- ZnCaO2 in P3m1, trigonal: PBE static dielectric constant κ 10.8
- Ni3PdSi4 in Pm, monoclinic: LDA (remark: doubtful: it includes the strain energy of another functional's geometry) formation enthalpy -0.55 eV atom⁻¹
- InScN2 in R-3m, rhombohedral: PBE lowest optical phonon frequency at Γ (imaginary shown as negative) 124.2 cm^-1, mean electronic dielectric constant ε_∞ 9.180
- AlIn2Pd3I2 in I-4m2, tetragonal: PBE+D3(BJ) formation enthalpy -0.46 eV atom⁻¹
- SnPbSc2O6 in P4/mmm, tetragonal: r²SCAN (remark: doubtful: two programs disagree under PBEsol) density of electronic states g(E) within roughly 0.2 eV on either side of the Fermi level 0.495 states/eV per atom
- WMoO6 in P4mm: PBEsol0 computed E_g 1.86 eV
- HfSnS4, sheet: RPBE ionization potential 6.70 eV
- NiCoFe2 in P4mm, tetragonal, uniaxial [100] strain of +0.75%: PBEsol computed E_g 0.00 eV
- SnSi4C5 in P3m1, trigonal: PET-OMAD-S (machine-learned potential) bulk modulus K 191 GPa
- Sn2Ge2STe3 in Cm, monoclinic: LDA (remark: doubtful: it includes the strain energy of another functional's geometry) formation enthalpy -0.18 eV atom⁻¹
- GeBi2In2S7 in P-3m1, trigonal: LDA directionally averaged hole effective mass (harmonic mean) 0.860 m0
- Cu6AlGe in Pmm2: PET-OMAD-S (machine-learned potential) formation enthalpy -0.12 eV atom⁻¹
- AlGa2BN4 in Pm, monoclinic: MACE-MPA-0 (machine-learned potential) volume 9.8 Å^3/atom
- Fe2Rh3B2C2 in P63/mmc: PBE volume 9.9 Å^3/atom
- zinc-blende ZnO, biaxially strained by +1.5% in the (111) plane: PBEsol directionally averaged hole effective mass (harmonic mean) 0.354 m0, E_strained − E_unstrained 3.785 meV/atom, average in-plane stress (tensile positive) 3.586 GPa; vs lab value: unstrained ZnO (wurtzite, P63mc): hole mass 0.59 m_e (single value)
- RhRu in R-3m, rhombohedral: r²SCAN volume 13.7 Å^3/atom